When tetragonal CsAgCl3 (space group I4/mmm, tetragonal) is calculated with r2SCAN+rVV10, the energy of formation is -1.41 eV/atom.